## TaSi2C3 [I-4m2], (100) surface, 6.3 Å film
MS1 results
ionization energy: 4.07 eV

## indium aluminum arsenide (InAl<sub>2</sub>As<sub>3</sub>) [Pmn2<sub>1</sub>, orthorhombic], (100) surface, 12.3 Å thick layer
r²SCAN results
ionization energy: 5.46 eV

## Hf<sub>3</sub>S<sub>2</sub>SeTe<sub>3</sub> [P31m, trigonal], 2D sheet, 2-layer
HSE06+D3(BJ) results
remark: doubtful: this k-mesh is coarse for a metal
ionization energy: 5.02 eV

## ordered Mg<sub>0.75</sub>Zn<sub>0.25</sub>O [Imm2, orthorhombic], (100) surface, 7.0 Å thick layer
HISS results
ionization energy: 6.59 eV

## bismuth indium selenide (BiIn<sub>3</sub>Se<sub>6</sub>) [P2<sub>1</sub>/m, monoclinic], (010) surface, 6.2 Å thick layer
HSE results
ionization energy: 5.79 eV

## gallium aluminum arsenide (GaAl<sub>2</sub>As<sub>3</sub>) [Pmn2<sub>1</sub>, orthorhombic], (100) surface, 10.0 Å thick layer
optB86b-vdW results
ionization energy: 5.33 eV

## ordered Sr<sub>0.5</sub>Ca<sub>0.5</sub>O<sub>2</sub> [C2/m, monoclinic], (010) surface, 9.5 Å thick layer
DFT-LDA results
ionization energy: 3.90 eV

## rubidium sodium rhodium bromide (Rb<sub>2</sub>NaRhBr<sub>6</sub>), slab model of the (10-10) surface, thickness ≈ 13 Å, indices referred to the ordered cell
sX-LDA results
ionization energy: 6.60 eV

## silver zinc gallium sulfide (AgZn<sub>2</sub>GaS<sub>4</sub>), slab model of the (100) surface, ~11 Å thick ({110} of the parent tetragonal lattice), outermost S replaced by Te
HSE results
ionization energy: 5.87 eV

## α-arsenic, 2D sheet, thickness 1 layer
DFT-LDA results
ionization energy: 5.47 eV

## molybdenum aluminum sulfide (Mo<sub>4</sub>AlS<sub>8</sub>) [I-4m2, tetragonal], (001) surface, 4.8 Å thick layer
r2SCAN+D3(BJ) results
ionization energy: 5.04 eV

## Hg2SeTe [Pmn21], (110) surface, 8.0 Å film
r²SCAN results
ionization energy: 5.61 eV

## Al<sub>2</sub>BP<sub>3</sub>, slab model of the (100) surface, thickness ≈ 7 Å, indices referred to the ordered cell
HISS results
ionization energy: 6.39 eV

## magnesium gold gallium selenide (Mg<sub>2</sub>AuGaSe<sub>4</sub>) [I-42m, tetragonal], (100) surface, 14.8 Å thick layer
SG4 results
ionization energy: 5.82 eV

## ZnAcPO [P4/nmm, tetragonal], (100) surface, 14.3 Å thick layer
r²SCAN results
ionization energy: 3.83 eV

## AlGa<sub>2</sub>B<sub>2</sub>As<sub>5</sub> [R3m, rhombohedral], (11-20) surface, 7.5 Å thick layer
GGA-PBEsol results
ionization energy: 5.11 eV

## In<sub>2</sub>S<sub>2</sub>Se, 2D sheet
DFT-LDA results
ionization energy: 6.67 eV

## calcium metagermanate perovskite [Pnma, orthorhombic], (001) surface, 10.5 Å thick layer
HSE results
ionization energy: 7.23 eV

## Mo2SSeTe2, Bi substituting for Se in a sheet, 1 in 6
r2SCAN+D3(BJ)-ATM results
remark: doubtful
ionization energy: 5.28 eV

## thallium nickel oxide (TlNi<sub>3</sub>O<sub>6</sub>) [C2/m, monoclinic], (010) surface, 16.9 Å thick layer
HSE results
ionization energy: 6.41 eV

## MgSe2 [C2/m], (100) surface, 9.2 Å film
MS0 results
ionization energy: 5.50 eV

## InSiO3 [P-31m], (11-20) surface, 7.1 Å film
DFT-LDA results
ionization energy: 7.13 eV

## zinc diphosphide [Pna2<sub>1</sub>, orthorhombic], (100) surface, 18.4 Å thick layer
MS-PBEl results
ionization energy: 5.02 eV

## lanthanum gold oxide (LaAuO<sub>3</sub>) [P2<sub>1</sub>/m, monoclinic], (100) surface, 15.3 Å thick layer
r²SCAN results
ionization energy: 4.39 eV

## SiBiTe<sub>3</sub> [R-3, rhombohedral], 2D sheet, 2-layer
DFT-LDA results
ionization energy: 5.12 eV

## Al<sub>2</sub>GeO<sub>5</sub> [Cmcm, orthorhombic], (001) surface, 4.7 Å thick layer
GGA-PBEsol results
ionization energy: 5.69 eV

## strontium scandium oxide (Sr<sub>2</sub>Sc<sub>2</sub>O<sub>5</sub>) [C2/m, monoclinic], (001) surface, 11.1 Å thick layer
HISS results
ionization energy: 6.80 eV

## tetragonal scheelite lutetium niobate, (001) surface, 10.7 Å thick layer
GGA-PBEsol results
ionization energy: 7.36 eV

## potassium tetrahydroborate [P4<sub>2</sub>/nmc, tetragonal], (100) surface, 9.3 Å thick layer
HSE results
ionization energy: 7.40 eV

## Sr2YSbO6 [P21/c], (010) surface, 11.7 Å film
HISS+SOC results
ionization energy: 7.14 eV

## ordered In<sub>0.5</sub>Ga<sub>0.5</sub>Se<sub>0.75</sub>Te<sub>0.25</sub> [Pm, monoclinic], 2D sheet, 2-layer
rVV10 results
remark: doubtful
ionization energy: 5.47 eV

## lutetium(III) telluride [Fddd, orthorhombic], (001) surface, 18.9 Å thick layer
SOGGA results
ionization energy: 4.82 eV